Simulation summary

[PBEsol ΔSCF on r2SCAN+rVV10 geometries] Si(100)-(2×1), with one Cl on each dimer atom, Cl atom (bonded to Si of the surface; Cl-surface Si 2.08 Å) of reacted Cl2 (split into 2 × Cl (on Si)), coverage 0.85 per nm² (remark: other products may be lower): binding energy E_b of the chlorine 2p3/2 level with respect to the vacuum level of the surface without adsorbates (calibrated to one measured line) = 204.36 eV
[ωB97X-D3(BJ)] MoOF₃ + SiH₃F abstraction channel of the gas-phase MoOF₄ + SiH₃ reaction: Hirshfeld charge of Mo in the first product = 1.05 e, Si-F bond length in the second product (bond formed by the reaction) = 1.61 Å, Si-F Mayer BO (bond formed, product 2) = 1.06, Hirshfeld (stockholder) charge on the second product's Si atom = 0.43 e